DFT results

r²SCAN run on La₂Fe₂GeSi₃ [Amm2, orthorhombic] (remark: the magnetic order is undecided) finished: largest local moment = 2.78 μ_B, magnetisation μ0M = 0.41 T, absolute DOS spin polarization at EF = 26 %, energy by which FM order is favored over the best competing order = 0.7 meV per magnetic atom
r2SCAN+rVV10 run on CuCo₂Se₃ [C2/m, monoclinic] (remark: the magnetic order is undecided) finished: largest local moment = 2.13 μ_B, magnetisation μ0M = 0.03 T, absolute DOS spin polarization at EF = 2 %
r²SCAN run on NaTlBr₂F₂ [R3̄m, rhombohedral] finished: volume per atom = 20.9 Å^3/atom
r²SCAN run on CuPd₂F₆ [P2₁/c, monoclinic] finished: formation energy per atom = -1.55 eV/atom
r2SCAN+U run on TiW₂O₆ [P4̄2₁m, tetragonal] finished: ρ = 8.37 g/cm3, ΔE vs. competing phases = 6 meV per atom, electronic DOS g(EF) = 0.03 per eV per atom
r2SCAN+rVV10 run on ScGaTe₂Se [C2/m, monoclinic] finished: volume per atom = 28.8 Å^3/atom
r2SCAN+DMFT at 600 K with a fixed double counting run on HfCr₄ [P4/nmm, tetragonal], double counting: fixed, bands: r2scan, kelvin: 600 finished: proportion of states on the magnetic ions at the poorer edge of the DMFT band gap, defined as 0 if the gap is absent or set by a broad band = 0.00 %, average long-lived magnetic moment of the Cr atoms from DMFT = 0.18 μ_B
r2SCAN+U run on CsTlFeCrVO5(PO4) [C2/m] finished: shear modulus = 23 GPa, Young's modulus = 57 GPa